First-principles data

1. thoreaulite (SnTa2O6), Ta_i center: r2SCAN with HSE06 band edges number of singly occupied orbitals in the +1 charge state 0.00
2. TiSn9O20 [C2/m], V_Ti center: r2SCAN with HSE06 band edges number of singly occupied orbitals in the +4 charge state 2